{"compound": "orthorhombic MgNiGeO4", "space_group": "Imma, #74", "method": "r²SCAN+U", "ΔEf [eV atom⁻¹]": -2.1}
{"compound": "monoclinic LaInF6", "space_group": "C2, #5", "method": "r2SCAN", "ΔEf [eV atom⁻¹]": -3.6}
{"compound": "TiMo", "space_group": "Cmmm", "method": "r2SCAN", "ΔEf [eV atom⁻¹]": -0.1}
{"compound": "monoclinic Ba2CePaO6", "space_group": "C2/m, #12", "method": "r2SCAN", "ΔEf [eV atom⁻¹]": -3.6}
{"compound": "theta-Al2O3", "space_group": "C2/m", "method": "r2SCAN", "ΔEf [eV atom⁻¹]": -3.3, "experiment": "Al2O3 (phase not stated): formation enthalpy -1676 kJ/mol (298.15 K)"}
{"compound": "tetragonal thorium oxide telluride", "space_group": "P4/nmm, #129", "method": "r²SCANh", "ΔEf [eV atom⁻¹]": -3.0}
{"compound": "orthorhombic BiCd2O2(AsO4)", "space_group": "Cmc21, #36", "method": "r2SCAN", "ΔEf [eV atom⁻¹]": -1.4}
{"compound": "MgPdCuAu", "space_group": "P4/nmm", "method": "r2SCAN", "ΔEf [eV atom⁻¹]": -0.4}
{"compound": "Pd2S3Cl", "space_group": "C2/m", "method": "r²SCAN+rVV10", "ΔEf [eV atom⁻¹]": -0.4}
{"compound": "orthorhombic Ra2ScNbO6", "space_group": "Amm2, #38", "method": "r2SCAN", "ΔEf [eV atom⁻¹]": -3.3}
{"compound": "orthorhombic Sb6O13", "space_group": "Imm2, #44", "method": "r2SCAN", "ΔEf [eV atom⁻¹]": -1.4, "experiment": "Sb6O13 (Fd-3m): formation enthalpy -1.5305 eV/atom (298 K)"}
{"compound": "tetragonal CsNiRhTe2", "space_group": "I-4m2, #119", "method": "PBE", "ΔEf [eV atom⁻¹]": -0.4}
{"compound": "orthorhombic strontium bromoiodide", "space_group": "Pnma, #62", "method": "r2SCAN", "ΔEf [eV atom⁻¹]": -2.2}
{"compound": "Ti3Cr3SiP2", "space_group": "P-62m", "method": "r2SCAN", "ΔEf [eV atom⁻¹]": -0.8}
{"compound": "rhombohedral RbLuMg3Se5", "space_group": "R3m, #160", "method": "r²SCAN+rVV10", "ΔEf [eV atom⁻¹]": -1.7}
{"compound": "cubic Sr2VReO6", "space_group": "Fm-3m, #225", "method": "r2SCAN", "ΔEf [eV atom⁻¹]": -2.7}